ordered In0.5Ga0.5BN2 [I-42m], Ga_In^{×}, 72-atom cell, from the pure elements by vdW-DF2 (remark: doubtful: it includes the strain energy of another functional's geometry) => formation energy -3.22 eV
ZnIn5Te8 [C2], V_Te^{×} (site 4 of 4), 28-atom cell, from the pure elements by HSE (remark: doubtful: it includes the strain energy of another functional's geometry) => formation energy 0.38 eV
Sr2GaAl7 [P-4m2], neutral Al vacancy (site 4 of 5), 40-atom cell, from the pure elements by r²SCAN (remark: doubtful) => formation energy 1.18 eV
Hf5ZrN5 [C2/m], neutral O interstitial, 44-atom cell, from the pure elements by r²SCAN (remark: doubtful) => formation energy -4.48 eV
TaW [P-1], V_W^{×} (site 4 of 4), 32-atom cell, W-rich by SG4 (remark: doubtful: it includes the strain energy of another functional's geometry) => formation energy 4.77 eV
Ca2Ag5Zn2 [P4/mmm], Zn_Ca^{×} (12-fold site), 36-atom cell, from the pure elements by HSE (remark: doubtful: it includes the strain energy of another functional's geometry) => formation energy 0.29 eV
Sr3RuO6 [R-3], V_O^{×} (site 2 of 2), 40-atom cell, from the pure elements by r²SCAN => formation energy 1.82 eV
Ti2Ru3Ir3Al4 [Imm2], V_Ru^{×} (site 2 of 3), 24-atom cell, from the pure elements by BEEF-vdW => formation energy 2.31 eV
Rh2NiAl [P4/mmm], N_i^{×}, 32-atom cell, from the pure elements by PET-OMat-S (machine-learned potential) => formation energy 1.15 eV
CaAuAl [P31m], Au_Ca^{×}, 27-atom cell, from the pure elements by r²SCAN => formation energy 1.41 eV
Ti4IrRh [P4/mmm], Rh_Ir^{×}, 24-atom cell, from the pure elements by HSE (remark: doubtful: it includes the strain energy of another functional's geometry) => formation energy 0.25 eV
BaSrSiO4 [P21/m], V_Sr^{×}, 28-atom cell, from the pure elements by N12 (remark: doubtful: it includes the strain energy of another functional's geometry) => formation energy 7.97 eV